DFT results

Q: What does r2SCAN+rVV10 give for the reaction O-H* + RuO4 → O-RuO3(OH)* on amorphous Ta2O5 with 4.7 OH per nm² (1.27 nm² cell) (remark: this method missed its lab check on barriers; a lower path may exist; one patch of a glass that a learned potential made; the slab has a lower form)?
A: The activation barrier from the adsorbed state is 1.48 eV and the ΔE‡ relative to the separated reactants is 0.72 eV.

Task: estimate the r2SCAN on r2SCAN+rVV10 geometries result for the reaction Si-N + H2O → Si-OH + H-N of one molecule with one Si-N bond in hydrogenated amorphous silicon carbon nitride (SiCN:H) with 21 at.% H (model composition Si$_{46}$N$_{32}$C$_{26}$H$_{28}$) (at the bond with the lowest transition state found) (remark: barely checked against measurements; the glass is a bond-switching model; this glass's gap and easiest reactions may be those of defects; probably about 0.2 eV too low, to judge by coupled cluster on molecules).
Answer: barrier to reaction from the molecule's energetically most favourable state beside the bond 0.45 eV